Simulation summary

hybrid DFT (HSE06) gives an Ir-on-Si substitution in quartz (O2Si) (P3221, No. 154) (charge +2, spin 1/2, about C2 symmetry, nucleus: O with 1 Si at 1.74 Å and 1 Ir at 1.80 Å, 1.8 Å from the atom with the most spin, mean of 2 alike) an isotropic part of the ¹⁷O hyperfine tensor of -11.7 MHz, an A_dip(¹⁷O) (A∥ = A_iso + 2A_dip) of -27.0 MHz, a ¹⁷O quadrupole coupling constant of -9.01 MHz, a η_EFG of 0.03, an atomic spin population (Voronoi partitioning) of 0.126 electrons and a PAW-sphere s spin population of the atom of 0.002 electrons. DD-r²SCAN gives a H interstitial adjacent to a C-on-Si antisite in 4H-CSi (Si_h site, net magnetic moment 0 μB at q = +1 and 1 μB at q = 0, not the lowest-energy form but a metastable one at q = +1) (remark: such values missed their lab check) a vertical transition energy for radiative electron capture, initial charge state +1 of 1.66 eV, a vertical optical transition energy for electron ionization at q = 0 of 2.36 eV, a vertical emission energy for radiative hole capture at charge state 0 of 1.14 eV and a vertical photoionization energy for hole emission from charge state +1 of 1.84 eV. B2GP-PLYP-D3(BJ)//ωB97X-D3(BJ) gives gaseous OsO3F2 (name: difluorotrioxoosmium) (remark: not checked against measurements; the double hybrid and the other functionals disagree) a vertical ionization energy of 15.09 eV. HSE06 on r²SCAN geometries gives an O atom (bonded to 2 Ga and 1 Zn; 3.28 Å from the defect) at an O vacancy (charge +2; the missing O was bonded to 3 Ga; nearest metals Ga at 2.3 Å, Ga at 2.3 Å, Ga at 2.6 Å, Ga at 2.8 Å and Ga at 3.5 Å) in amorphous Ga-Zn oxide (Ga:Zn = 5:1) (remark: such values missed their lab check; a learned potential made the glass) a ¹⁷O NMR quadrupolar coupling parameter C_Q of 5.07 MHz.